Q: What does PET-OMAD-S+D3(BJ) (machine-learned potential) give for Sb4Te4SeS3 [#1] (remark: doubtful)?
A: The ΔE_mix vs. C2/m SbTeSe and C2/m SbTeS is 3.517 meV/atom.

Task: estimate the PET-OMAD-S+D3(BJ) (machine-learned potential) result for Sb4Te4Se3S [#1] (remark: doubtful).
Answer: ΔE_mix vs. C2/m SbTeSe and C2/m SbTeS 3.371 meV/atom